dicesium tin hexaiodide double perovskite | PET-MAD-S 1.6 (machine-learned potential) (remark: without LO-TO splitting) | top zone-centre optical mode: 158 1/cm
SnTiBa$_2$O$_6$ (space group P4/mmm) | DFT-PBE | volume: 14 Å^3/atom
Mg4SSeTe2 (space group P3m1) | DFT-PBEsol | m$_e$*: 0.21 m0
WBa$_3$S$_6$ (space group Fm-3m), at 4.5 GPa | DFT-PBE | volume: 27 Å^3/atom
PbSc2NbO6 (space group R32) | DFT-PBE (remark: doubtful: it includes the strain energy of another functional's geometry) | E$_f$: -2.5 eV/atom
Al$_2$BiLuO$_6$ (space group R3) | SCAN | m$_e$*: 0.45 m0
cesium triiodogermanate (CsGeI$_3$) (space group R3m) | PBEsol+D3(BJ) (remark: doubtful: this method may have relaxed the cell to another structure than the given one) | G$_H$: 15.33 GPa | Young's modulus (Voigt–Reuss–Hill average): 38.20 GPa | stiffness matrix element C11: 44.28 GPa | stiffness matrix element C12: 12.92 GPa | stiffness matrix element C13: 17.91 GPa | stiffness matrix element C33: 39.25 GPa
Ga$_2$Sc$_2$Mg (space group P4/mbm), +1.5% equibiaxial strain in (001) | SCAN (remark: doubtful) | strain energy: 1.344 meV atom⁻¹
NbSnS2 (space group P63/mmc), at 4.5 GPa | DFT (r2SCAN) | theoretical band gap: 0.0 eV
Al$_2$PSb (space group P-4m2), +2.4% [100] uniaxial strain, lateral dimensions fixed | GW (G0W0 from PBE) | theoretical minimum direct band gap: 1.095 eV
SnGeGaSb3Te8 (space group Pm) | DFT (r2SCAN) | volume: 31 Å^3/atom
Ba2CoS2Br2 (space group I4/mmm), spins ferromagnetic | revPBE | density of states within about 0.4 eV of the Fermi energy: 0.544 states/eV per atom | spin polarisation of the electronic states near the Fermi level: -80.49 % | highest spin magnetic moment among all atomic sites: 1.873 μ_B
Cd3CoSe2S2 (space group Amm2), no spin | DFT-PBE | volume: 25 Å^3/atom
CdMgHF$_3$ (space group Cmcm), at 12 GPa | PET-OMat-S (machine-learned potential) | volume: 11 Å^3/atom
NbTaSSe$_3$ (space group P3m1) | DFT (r2SCAN) | density of states within about 0.2 eV of the Fermi energy: 0.814 states/eV per atom
KRbSb2O6 (space group P4/mmm, No. 123) | MACE-MPA-0 (machine-learned potential) | lowest ω$_{opt}$(Γ) (< 0 if imaginary): 121.7 1/cm
Co2C (space group Pnnm), +4.5% shear strain between [001] and [010] | PET-MAD-S 1.6 (machine-learned potential) | strain energy: 5.434 meV atom⁻¹ | shear stress component: 4.349 GPa
Pb5Zr3Ti2O15 (space group R3m) | MACE-MPA-0 (machine-learned potential) | E$_f$: -2.5 eV/atom
SbFeO$_2$F$_2$ (space group C2/c), at 2 GPa | HSE03 | net spin moment: 0.0 μ_B/atom
Fe$_3$Ru$_3$S$_8$ (space group R-3m) | DFT-PBEsol | net spin moment: 0.4 μ_B/atom
CoNbSi (space group P-62m), +2.25% shear deformation between [0001] and [1-100] | DFT (LDA) | theoretical band gap: 0.0 eV
SnGeSiSe6 (space group P2) | DFT-PBEsol | directional harmonic mean hole mass ⟨1/m$_h$*⟩⁻¹: 0.250 m0
NiPtFe$_2$ (space group Pmmm), in the unit cell of Ru$_2$PtNi | revTPSS | density of states within about 0.2 eV of the Fermi energy: 0.669 states/eV per atom | avg. Fermi velocity v$_F$: 4.264 10⁵ m/s | spin polarisation of the electronic states near the Fermi level: -51.73 % | highest spin magnetic moment among all atomic sites: 2.914 μ_B
NbBiSn$_2$O$_6$ (space group Pmm2) | r²SCAN+rVV10 (remark: doubtful) | m$_e$*: 0.71 m0